First-principles data

r²SCAN ΔSCF predicts that the Li-N pair (Liᵢ–N_O) in monoclinic HfO₂ (charge 0, on the O site with 4 Hf at 2.14 to 2.25 Å, atom: Hf with 6 O at 2.10 to 2.28 Å, 1 N at 2.14 Å and 1 Li at 2.40 Å, 2.1 Å from the defect) (remark: such values missed their lab check, which had only other elements; the frozen core may make Hf's shifts 10 to 20% too large) has a binding-energy shift of the Hf 4f photoemission peak from its position in the defect-free material of -0.44 eV, an initial-state Hf 4f binding-energy shift with respect to the pristine crystal of -0.30 eV and a core-hole screening component of the hafnium 4f XPS chemical shift vs. the defect-free crystal of -0.14 eV.
PBEsol ΔSCF on r²SCAN geometries gives the vacancy-P pair (Vac_O–P_Si) in hafnon (HfO₄Si) (charge -1, atom: Hf with 7 O at 1.99 to 2.36 Å, 2.3 Å from the defect) (remark: such values missed their lab check, which had only other elements; the frozen core may make Hf's shifts 10 to 20% too large) a binding-energy shift of the Hf 4f photoemission peak from its position in the defect-free material of -0.92 eV.